DFT results

Compound  Symmetry  System  experiment  Method  Result
Sc2Nb3Si3  Cmcm, orthorhombic  -  -  r²SCAN  compression modulus 148 GPa
LaPdSn3  I4mm, tetragonal  spin-orbit: if heavy  -  Eliashberg theory (on r2SCAN's linear response, with PBEsol's spin-orbit correction)  superconducting transition temperature from isotropic Eliashberg theory 0.0 K; anisotropic Eliashberg Tc with the r2SCAN functional (incl. SOC correction, if any) 0.0 K; EPC constant λ 0.34; logarithmic average phonon frequency ω_log in r2SCAN, including any spin-orbit correction 8.1 meV; Sommerfeld coefficient γ (r2SCAN, SOC-corrected where applicable) 3.88 mJ/(mol K²); λep⟨(ħω)²⟩ in r²SCAN, including any correction for spin–orbit coupling 37 meV²
NbIrGe  Pnma, orthorhombic  (101) face  -  r²SCAN  work function φ 4.24 eV
Sr2Pd4As3  I-4m2  -  -  r²SCAN  average volume per atom 20.8 Å3/atom
chalcopyrite CuAlSe2  I-42d, tetragonal  temperature: 600, bands: hse06, carriers: holes, doping: 19  -  AMSET without the carriers' screening of phonons (r2SCAN's bands fitted to HSE06's, without spin-orbit coupling)  hole mobility at 600 K (AMSET) 16 cm²/Vs; μh (AMSET, 600 K, second-best axis) 15 cm²/Vs; ratio of POP to total scattering rate for holes in the pristine crystal at T = 600 K 98 %; intrinsic hole–polar-phonon scattering rate at 600 K 101.9 per ps; hole mobility at p = 10¹⁹ cm⁻³ and 600 K (AMSET) 11 cm²/Vs; σ (p = 10¹⁹ cm⁻³, 600 K, AMSET) 18 S/cm
Y5S4Br  I4/m  -  -  linear response in r2SCAN  EPC constant λ 0.88
Ta3VS6  P6322, hexagonal  -  -  Meep, on r2SCAN+rVV10  ER of the wire-grid polarizer (WGP) at 365 nm 19.2 dB; wire grid polarizer transmission (365 nm) 71 %
K2NiF4-type CaNdAlO4  I4mm, tetragonal  -  CaNdAlO4 (K2NiF4 type, I4/mmm): density = 5.52 g/cm³  r²SCAN  volumetric mass density 5.56 g/cm^3; ΔE vs. competing phases 12 meV per atom